DFT results

Crystal & Functional & Work of separation [J/m²] & Shortest distance across [Å] & Interface dipole [eV] \\
\hline
P4_2/nmc ZrO2(100) covered by F-43m InSb(110) & r²SCAN+rVV10 & 0.57 & 2.05 & 1.38 \\